Within r2SCAN, the (010) face of IrIn2 in Fddd (terminated by In over Ir2In2) is found to have an average surface stress (fxx + fyy)/2 (positive in tension) of 1.2 N/m.
Within r2SCAN, the (100) surface of Ho3Ru2Ge3 in Cmcm (ending in Ho3Ru2Ge3 over Ho3Ru2Ge3) is found to have a WF of 4.2 eV.
Within r2SCAN, the (110) face of V3Te4 in C2/m (terminated by Te over V and Te) is found to have an atom-projected moment m of the V atoms closest to the surface of 2.10 μB.
The point defect O_F in SrTaF7 in P21/m (site 4f at 0.19 0.08 0.64) was studied in HSE06, where its E(1+/2+) - E_VBM equals 1.57 eV, its E_CBM - E(1+/2+) equals 6.27 eV, its E(0/1+) - E_VBM equals 1.78 eV, its E_CBM - E(0/1+) equals 6.07 eV, its E(1-/0) - E_VBM equals 3.79 eV and its E_CBM - E(1-/0) equals 4.05 eV.
The point defect H_i in AgScSe2 in P-3m1 (in the growth that favours it most) was studied in r²SCAN with HSE06 band edges, where its defect formation energy at the valence band maximum (q = +1) equals 1.27 eV, its defect formation energy at the valence band maximum (q = -1) equals 2.76 eV and its defect formation energy at the valence band maximum (q = -2) equals 4.74 eV.
Within r2SCAN, chlorine diffusing interstitially in germanium dioxide (GeO2) (α-quartz, q = -1) (remark: this method missed its lab check) is found to have an E_mig for diffusion along [0 0 1] of 0.15 eV.
The (001) face of AuIn4S3 in Pmmn (terminated by 2 S over 2 In) was studied in r²SCAN+rVV10, where its WF equals 4.5 eV.
Within r2SCAN, a dilute B solute on Si's site in Pd2Si in P-62m (remark: with a chemical potential of -1.28 eV for the replaced atom) is found to have a dissolution energy from the elemental solute of 0.50 eV.
Cd vacancy in RbCdCl3 in Pnma (in the growth that favours it most) was studied in r²SCAN+rVV10 with HSE06 band edges, where its defect formation energy at the valence band maximum (q = +2) equals 1.81 eV, its defect formation energy at the valence band maximum (q = +1) equals 2.38 eV, its defect formation energy at the valence band maximum (q = 0) equals 3.04 eV, its defect formation energy at the valence band maximum (q = -1) equals 4.14 eV and its defect formation energy at the valence band maximum (q = -2) equals 6.92 eV.
B on Si's site next to Mg on Si's site in alpha-quartz SiO2 in P3221 was studied in HSE06 (remark: the host may rearrange around B_Si–Mg_Si(+2)), where its metastable E(1+/2+) - E_VBM equals 0.40 eV and its metastable E_CBM - E(1+/2+) equals 7.38 eV.
Within r2SCAN, the point defect Vac_Si× in Pd6Si5 in P21/m (site 2e at 0.06 0.25 0.44, Si-rich) is found to have a formation energy of 0.8 eV.
Within r2SCAN, Si at infinite dilution in D03-ordered Fe3Co (remark: it replaces Co; with a chemical potential of -0.46 eV for the replaced atom) is found to have a dissolution energy from the elemental solute of -0.93 eV.
SiSe2 in I-42d was studied in r²SCAN+rVV10 with HSE06 band edges (remark: only lower bounds), where its p-type pinning energy E_pin(p) − E_VBM equals -0.44 eV and its n-type doping limit below the CBM equals 0.05 eV.
Within r2SCAN, the (101) face of hafnon (hafnium silicate) (terminated by Hf over 2 O) is found to have a surface energy γ of 1.8 J m⁻².
The (010) face of Ba3SrRu2O9 in C2/c (terminated by half a plane of Ba2Sr2 over O) was studied in r2SCAN, where its atom-projected moment m of the Ru atoms closest to the surface equals 1.44 μB.
Within DD-RSH-CAM, the point defect Li_Sr in SrCuTeF in P4/nmm is found to have an E(1-/0) - E_VBM of 0.08 eV and an E_CBM - E(1-/0) of 3.16 eV.